Mn4Al5Bi (P4/nmm) | DFT-r2SCAN | density 5.68 g/cm³ | cohesive energy 3.55 eV/atom | states at Fermi level 0.346 per eV per atom
Fe₂La₃H₁₃ (R3̄m, no. 166) | DFT-r2SCAN | volume 11.8 Å³ per atom
Si incorporated in Ge(001) at ε = −1.5% under Sb exposure with Δμ(Sb) = −0.04 eV | DFT-r2SCAN | surface energy 0.272 J/m² | clearing potential -0.808 eV | mean surface stress 0.0145 N/m | distance to a phase boundary 0.77 eV | segregation energy 0.0431 eV
Y5Pd2Tl (I4/mcm) | DFT-r2SCAN | calculated band gap 0.00 eV
As in Ga30In6N36 | HSE06 configuration-coordinate curves (equal parabolas), with PBE+U band edges corrected to HSE06 | barrier to hole capture 0.0865 eV
NV (q = −1) in diamond in the strain state (+2%, +0.6%, 0%) | VASP (PBE) | zero-field splitting D 2761 MHz | dipolar coupling b of ¹³C at C1 26.5 MHz
NbN/AlN/GaN heterostructure at −1% strain with a 6-monolayer barrier and In in plane 4 of the channel | Our DFT code (PBE) (remark: planes in order from the GaN) | least buckling of a nitride plane 0.59 Å
Mo(100)/MgO/MnO stack at a strain of −2% | VASP (PBE+U) | work function 2.21 eV | ordering energy 16.2 meV | film's stress 0.536 N/m | work of separation 2.06 J/m²